{"formula": "a-SiO2 slab with 4.1 surface OH per nm²", "case": "reaction O-H* + MoOCl4 → O-MoOCl3* + HCl at a full inhibitor layer of ethanol (bound by EtOH + OH* → C2H5O* + H2O; 3.4 per nm²), 1.45 nm² of surface per supercell", "xc": "r²SCAN+rVV10", "remark": "one patch of a glass that a learned potential made; the slab has a lower form", "reacting H-Cl distance at the transition state [Å]": 1.49, "reacting Mo-O distance at the transition state [Å]": 2.08, "reacting O-H distance at the transition state [Å]": 1.31, "reacting Mo-Cl distance at the transition state [Å]": 2.72}
{"formula": "a-Al2O3 slab with 7.2 surface OH per nm²", "case": "reaction O-H* + WCl5 → O-WCl4* + HCl at a full inhibitor layer of acetylacetone (enol) (bound by Hacac + OH* → C5H7O2* + H2O; 3.6 per nm²), less one molecule per cell,, 1.11 nm² of surface per supercell", "xc": "r²SCAN+rVV10", "remark": "one patch of a glass that a learned potential made; the slab has a lower form", "reacting H-Cl distance at the transition state [Å]": 1.60, "reacting W-O distance at the transition state [Å]": 1.79, "reacting O-H distance at the transition state [Å]": 1.16, "reacting W-Cl distance at the transition state [Å]": 3.06}
{"formula": "a-HfO2 slab with 6.7 surface OH per nm²", "case": "reaction O-H* + MoO2Cl2 → O-MoO2Cl* + HCl at a full inhibitor layer of trimethoxy(propyl)silane (bound by Si(nPr)(OMe)3 + H* → SiC5H13O2* + CH4O; 2.5 per nm²), less one molecule per cell,, 1.19 nm² of surface per supercell", "xc": "r²SCAN+rVV10", "remark": "an unconfirmed saddle; one patch of a glass that a learned potential made", "reacting H-Cl distance at the transition state [Å]": 1.56, "reacting Mo-O distance at the transition state [Å]": 1.84, "reacting O-H distance at the transition state [Å]": 1.19, "reacting Mo-Cl distance at the transition state [Å]": 3.12}
{"formula": "hydroxylated (-111) surface of monoclinic ZrO2, with 4.5 bridging OH groups per nm²", "case": "reaction O-H* + HfCl4 → O-HfCl3* + HCl at a full inhibitor layer of aniline (bound by aniline + OH* → C6H6N* + H2O; 2.3 per nm²), 1.33 nm² of surface per supercell", "xc": "r²SCAN+rVV10", "remark": "an unconfirmed saddle", "reacting H-Cl distance at the transition state [Å]": 1.31, "reacting Hf-O distance at the transition state [Å]": 2.08, "reacting O-H distance at the transition state [Å]": 1.93, "reacting Hf-Cl distance at the transition state [Å]": 4.12}